First-principles data

According to HSE06, ZnGaNbW2O8 (No. 36) has a volume of 11.0 Å³/atom.
At the r2SCAN with the coupling to phonons level, the titanium niobium nitride Ti3NbN4 (No. 139) (spin-orbit: if heavy) shows a Sommerfeld coefficient γ in r2SCAN, with any correction for spin-orbit coupling of 17.57 mJ/(mol K²).
According to r2SCAN, Sc2Mo3GeB2 (I-42m) has a formation energy of -0.52 eV/atom.
According to r2SCAN, ilmenite-type ZnGeO3 (R-3) has a bulk modulus of 196 GPa.
At the Boltzmann equation in r2SCAN level, barium manganite (BaMnO3) (No. 62) (temperature: 300) (remark: without scattering by spins) shows a mean lattice thermal conductivity at 300 K by the Boltzmann equation in r2SCAN of 11.85 W/(m K), a lattice thermal conductivity in r2SCAN at 300 K in the worst direction of 2.33 W/(m K) and a ratio of the lattice thermal conductivity in r2SCAN at 300 K in the best direction to that in the worst of 13.2.
According to r2SCAN, LiLaAlSbO6 (No. 149) (temperature: 300, grain: 20) has a lattice thermal conductivity along c at 300 K by the Boltzmann equation in r2SCAN of 4.46 W/(m K).
According to Boltzmann equation in r2SCAN+rVV10, ZnAlAsSe (R3m) (temperature: 300) has a mean lattice thermal conductivity in r2SCAN with dispersion forces at 300 K of 19.3 W/(m K), a lattice thermal conductivity in its worst direction at 300 K by the Boltzmann equation in r2SCAN of 16.93 W/(m K), a ratio of the best direction's lattice thermal conductivity to the worst's at 300 K by the Boltzmann equation in r2SCAN of 1.21, a mean width of the phonons, as a share of their frequency, at 300 K by the Boltzmann equation in r2SCAN of 0.63 % and a share of the lattice thermal conductivity that is tunnelling between modes at 300 K by the Boltzmann equation in r2SCAN of 0.43 %.
According to r2SCAN+rVV10, CdGeTeSe (No. 156) has a bulk modulus of 42 GPa.
At the r2SCAN+rVV10 level, Hg2ZnAu2Te4 (I-42m) shows a volume of 31.6 Å³/atom.
According to r2SCAN+rVV10, bismuth copper oxyselenide (BiCuOSe) (No. 129) has a volume of 17.1 Å³/atom.
According to r2SCAN+rVV10, the (210) surface of cubic boron arsenide (No. 216) (remark: may be polar) has a surface energy of 2.05 J/m2.
According to r2SCAN, ferroelectric lithium tantalate has a shear modulus of 93 GPa and a Young's modulus of 226 GPa. In the lab, LiTaO3 (R3c) shows a shear modulus of 92.02 GPa (trigonal, 298 K, Hill average of single-crystal elastic constants) and a Young's modulus of 200 GPa (approximate value).
At the r2SCAN level, the (100) surface of hafnium tin oxide HfSnO4 (No. 47) shows a surface energy of 1.35 J/m2.
At the QSGW with the vertex level, Ru3IrHgSb9Te3 (R3) shows a band gap by QSGW with the vertex of 0.71 eV and a least direct gap by QSGW with the vertex of 0.71 eV.
At the r2SCAN level, the Co-Ni-Be compound Co2NiBe6 (No. 189) shows a calculated band gap of 0.00 eV.
At the r2SCAN+U level, the aluminum vanadium oxide AlV2O4 (No. 141) shows a magnetic moment of 0.00 μB/atom.
According to r2SCAN+rVV10, the (001) surface of calcium lead selenide CaPb4Se5 (No. 139) has a surface energy of 0.37 J/m2.
At the r2SCAN level, Si3Te5Se (No. 14) (temperature: 300) shows a lattice thermal conductivity along c at 300 K by the Boltzmann equation in r2SCAN of 0.71 W/(m K).
According to r2SCAN, Nb3MoC3H (P4/mmm) has a volume of 10.7 Å³/atom.
At the r2SCAN, for the best-conducting or the mean polarisation level, Mg6GeAsN2 (No. 225) (remark: above a zero of ε1 at 1.14 eV that is too damped to count) shows an energy of the lowest plasmon for the best-conducting or the mean polarisation of 15.49 eV.
At the r2SCAN level, AsP (P3m1) shows a magnetic moment of 0.00 μB/atom.
At the a thermal average over PBEsol's bands (fitted to HSE06's, with spin-orbit coupling) level, the magnesium hafnium nitride MgHfN2 (No. 166) (carriers: holes) shows a holes' conductivity mass on HSE06's bands of 0.770 mₑ.
According to r2SCAN+rVV10, the (30-2) surface of ordered Cd0.25Zn0.75Se (No. 5) has a surface energy of 0.53 J/m2.
At the r2SCAN+rVV10 level, Mg2PdAgGeSb (No. 25) shows a least plasma energy over polarisations of 4.96 eV, a ratio of the second-greatest to the greatest of the three principal plasma energies of 0.97, a share of sunlight that a flat surface absorbs of 38 %, a transmittance of daylight through a film 10 nm thick of 76 %, a plasmonic quality −ε1/ε2 at 633 nm of 1.25 and a reflectance at 633 nm of 59 %.